[LDA] Na3VO4 (I-42m), (100) surface, 7.5 Å film: calculated energy band gap = 1.84 eV
[PBEsol] LaBiAl2O6 (No. 155), substitutional Mg impurity at the Bi site, 1 in 4: ΔE_sub = -0.86 eV
[LDA] BaBiO2Cl(100) (No. 63), 8.7 Å film: surface energy = 1.05 J/m2
[PBEsol] rock-salt SrO(110) (No. 225), 3.6 Å film (remark: doubtful: it includes the strain energy of another functional's geometry): surface energy = 0.97 J/m2
[r2SCAN+D4] rhombohedral LaAlO3(11-20), 8.0 Å film: surface energy = 1.68 J/m2
[MACE-MPA-0 (machine-learned potential)] YTiSi (No. 129), neutral Ti monovacancy, 24-atom cell, from the pure elements: formation enthalpy = 1.96 eV
[PBE+D3(BJ)] HfZrS4 (P21/m): formation enthalpy = -1.68 eV/atom
[PBEsol] Ti2V4TaNbSi8 (No. 38): average DOS within approximately ±0.4 eV of the Fermi level = 0.617 states/eV per atom, mixing enthalpy with respect to Pmm2 TiV2NbSi4 and Pmm2 TiV2TaSi4 = -0.076 meV atom⁻¹